First-principles data

Ti4O7 (space group P-1), Nb substituting for Ti (site 4 of 4), 1 in 16 by GGA-PBEsol (remark: doubtful) -> substitution energy 1.73 eV
rhombohedral Ge₂ZrTiO₆ (space group R3m), Ga incorporated on the Ge sublattice (Ga_{Ge}) (site 2 of 2), 1 of 6 replaced by LDA (remark: doubtful: it includes the strain energy of another functional's geometry) -> substitution energy 0.85 eV
monoclinic W₃MoS₃Se₅ (space group Pm), Sb incorporated on the Mo sublattice (Sb_{Mo}), 1 of 4 replaced by r²SCAN (remark: doubtful: it includes the strain energy of another functional's geometry) -> substitution energy 4.99 eV
zircon-type ScVO₄, Li incorporated on the Sc sublattice (Li_{Sc}), 1 of 6 replaced by HSE (remark: doubtful: it includes the strain energy of another functional's geometry) -> substitution energy 10.61 eV
hexagonal Hf₂S (space group P6₃/mmc), In incorporated on the Hf sublattice (In_{Hf}), 1 of 16 replaced by TM (remark: doubtful: it includes the strain energy of another functional's geometry) -> substitution energy 1.09 eV
TiO₂-B, Pd incorporated on the Ti sublattice (Pd_{Ti}) (5-fold site), 1 of 12 replaced by r²SCAN -> substitution energy 9.51 eV
orthorhombic GeSi₂C₂Sn (space group Pmm2), N incorporated on the C sublattice (N_{C}) (next to 4 Si), 1 of 8 replaced by SCAN (remark: doubtful: it includes the strain energy of another functional's geometry) -> substitution energy -0.51 eV
tetragonal YRh₂Sn (space group I4/mmm), Ga incorporated on the Sn sublattice (Ga_{Sn}), 1 of 8 replaced by r²SCAN -> substitution energy 0.05 eV
tetragonal K₃H₂F (space group I4/mmm), Cl incorporated on the F sublattice (Cl_{F}), 1 of 9 replaced by r²SCAN+D3(BJ) -> substitution energy 1.58 eV
monoclinic ScTl₂BiS₄ (space group P2/m), Cl incorporated on the S sublattice (Cl_{S}) (6-fold site), 1 of 16 replaced by HSE (remark: doubtful: it includes the strain energy of another functional's geometry) -> substitution energy 0.04 eV
beta-PbO₂ (space group P4₂/mnm), Sn incorporated on the Pb sublattice (Sn_{Pb}), 1 of 8 replaced by MS-PBEl -> substitution energy -2.54 eV
ScZr9In2 (space group P4/mmm), Pb substituting for In, 1 in 4 by MS-B86bl (remark: doubtful: it includes the strain energy of another functional's geometry) -> substitution energy 0.20 eV
tetragonal Cu₃PS₄ (space group I4̄2m), Si incorporated on the P sublattice (Si_{P}), 1 of 4 replaced by GGA-PBEsol -> substitution energy -1.21 eV
rhombohedral Ag₂PbSnCl₆ (space group R3), F incorporated on the Cl sublattice (F_{Cl}) (site 1 of 2), 1 of 24 replaced by GGA-PBEsol -> substitution energy -1.38 eV
cubic CaYAuGe (space group F4̄3m), Si incorporated on the Ge sublattice (Si_{Ge}), 1 of 8 replaced by PET-OMat-S (machine-learned potential) -> substitution energy 0.44 eV
breyite (CaSiO₃) (space group P1̄), Cu incorporated on the Ca sublattice (Cu_{Ca}) (site 3 of 3), 1 of 6 replaced by r²SCAN+D3(BJ)-ATM -> substitution energy 7.01 eV
monoclinic Cd₃Hg₅Se₈ (space group Pm), Bi incorporated on the Cd sublattice (Bi_{Cd}) (site 1 of 3), 1 of 6 replaced by r²SCAN+D4 -> substitution energy 1.88 eV
monoclinic Y₂NiAl₄Si₂ (space group C2/m), Pd incorporated on the Ni sublattice (Pd_{Ni}), 1 of 4 replaced by MACE-MPA-0 (machine-learned potential) -> substitution energy -0.49 eV
1T-HfTe₂ (space group P3̄m1), Nb incorporated on the Hf sublattice (Nb_{Hf}), 1 of 9 replaced by HSE06+D3(BJ) -> substitution energy 1.87 eV
arsenopyrite-type IrN₂, Sr incorporated on the Ir sublattice (Sr_{Ir}), 1 of 12 replaced by r²SCAN (remark: doubtful: it includes the strain energy of another functional's geometry) -> substitution energy 1.28 eV
VMnIr2 (space group P4/mmm), Ru substituting for Ir, 1 in 16 by GGA-PBEsol (remark: doubtful) -> substitution energy 0.69 eV
orthorhombic SrFe₂NAs (space group Cmcm), Ni incorporated on the As sublattice (Ni_{As}), 1 of 6 replaced by HSE (remark: doubtful: it includes the strain energy of another functional's geometry) -> substitution energy -17.63 eV
geikielite (MgTiO₃) (space group R3̄), Sn incorporated on the Ti sublattice (Sn_{Ti}), 1 of 8 replaced by GGA-PBEsol -> substitution energy 4.72 eV
α-SnO (space group P4/nmm), Fe incorporated on the Sn sublattice (Fe_{Sn}), 1 of 16 replaced by r²SCAN+rVV10 -> substitution energy 0.78 eV
monoclinic AgH₃NBr (space group P2₁/m), Pb incorporated on the Ag sublattice (Pb_{Ag}), 1 of 8 replaced by PET-OMat-S+D3(BJ) (machine-learned potential) -> substitution energy -0.33 eV
orthorhombic Ca₂GaAl (space group Cmcm), Pb incorporated on the Ga sublattice (Pb_{Ga}), 1 of 8 replaced by BEEF-vdW (remark: doubtful: it includes the strain energy of another functional's geometry) -> substitution energy 0.31 eV
triclinic In₄Al₃P₂As₅ (space group P1), S incorporated on the As sublattice (S_{As}) (site 2 of 5), 1 of 10 replaced by LDA (remark: doubtful: it includes the strain energy of another functional's geometry) -> substitution energy -0.21 eV
hexagonal Ti₃Ir₂Ge₃ (space group P6̄2m), Si incorporated on the Ge sublattice (Si_{Ge}), 1 of 9 replaced by BLYP (remark: doubtful: it includes the strain energy of another functional's geometry) -> substitution energy -0.17 eV
tetragonal VPt₉Pd₂ (space group P4/mmm), Cr incorporated on the vanadium sublattice (Cr_{V}), 1 of 4 replaced by r²SCAN (remark: doubtful: the cells may be in different spin or electronic states, so their differences needn't come from the stated change) -> substitution energy 0.40 eV
trigonal Sn₂As₂Te₅ (space group P3̄m1), S incorporated on the Te sublattice (S_{Te}) (next to 3 As), 1 of 20 replaced by HSE (remark: doubtful: it includes the strain energy of another functional's geometry) -> substitution energy -0.01 eV
monoclinic Cs₂In₂As₂O (space group C2/m), Te incorporated on the As sublattice (Te_{As}), 1 of 8 replaced by PET-MAD-S 1.6 (machine-learned potential) -> substitution energy -0.31 eV
cubic Fr₂NaAlCl₆ (space group Fm3̄m), Pb incorporated on the Na sublattice (Pb_{Na}), 1 of 4 replaced by BEEF-vdW -> substitution energy 3.64 eV